Simulation summary

According to DFT-r2SCAN, orthorhombic Na2AuSb [Cmcm] (remark: doubtful: it includes the strain energy of another functional's geometry) has a formation enthalpy of -0.55 eV/atom. At the DFT-PBE level, monoclinic W2MoSi4Ge2 [C2] shows a formation enthalpy of -0.17 eV/atom. At the DFT-PBE level, monoclinic ordered Mg0.75Cd0.125Hg0.125F2 [C2/m] (remark: doubtful: the cell isn't fully relaxed) shows a formation enthalpy of -3.00 eV/atom. According to WC, triclinic Ga4ScAl3O12 [P1] (remark: doubtful: it includes the strain energy of another functional's geometry) has a formation enthalpy of -2.64 eV/atom. According to DFT (LDA), rhombohedral ordered Sc0.4In0.2Al0.4N [R-3m] (remark: doubtful: it includes the strain energy of another functional's geometry) has a formation enthalpy of -1.50 eV/atom. According to vdW-DF-C09, rutile HfO2 (remark: doubtful: it includes the strain energy of another functional's geometry) has a formation enthalpy of -3.75 eV/atom. When HfO2 (phase not stated) is measured, the formation enthalpy is -273.6 kcal/mol, or -3.955 eV/atom (298.15 K, combustion calorimetry). According to SevenNet-0 (machine-learned potential), Ge2SbAuTe5 [P3m1] has a formation enthalpy of -0.12 eV/atom. According to DFT-PBE, tetragonal ordered Cs0.5Rb0.5Ti2CP [I4mm] has a formation enthalpy of -0.46 eV/atom. According to SevenNet-l3i5+D3(BJ) (machine-learned potential), a sheet of monoclinic ordered Sb2Se0.5S0.5Te2 [Pm] (1L) has a formation enthalpy of -0.11 eV/atom. According to DFT-PBEsol, monoclinic RuNiGeSi [P21] has a formation enthalpy of -0.50 eV/atom. According to PET-MAD-S 1.6 (machine-learned potential), monoclinic Pt4Pd [C2/m] has a formation enthalpy of -0.03 eV/atom. According to PET-OMat-S (machine-learned potential), α-CuInSe2 has a formation enthalpy of -0.44 eV/atom. In the lab, CuInSe2 (I-42d) shows a formation enthalpy of -200 kJ/mol.